Calculations on a Zr atom (bonded to 4 Cl, and to N of the surface) of intact adsorbed ZrCl4 on NH₂/NH-terminated β-Si₃N₄(0001) with 6.0 NH₂ nm⁻² and 6.0 NH nm⁻² (adsorbed at an areal density of 0.67/nm²) with r2SCAN+rVV10 yield a shortest bond length Zr-Cl of 2.36 Å, a longest bond length Zr-Cl of 2.38 Å, a bond length Zr-N (to the surface) of 2.38 Å and a height above the adsorbate-free surface's top heavy atom of 2.4 Å.

With r2SCAN+rVV10, we obtain for a Zr atom (bonded to 4 Cl, and to 2 N of the surface) of intact adsorbed ZrCl4 on bare (101̄0) face of AlN (adsorbed at an areal density of 1.08/nm²) a shortest bond length Zr-Cl of 2.63 Å, a longest bond length Zr-Cl of 2.69 Å, a bond length Zr-N (to the surface) of 2.09 Å and a height above the adsorbate-free surface's top heavy atom of 1.5 Å.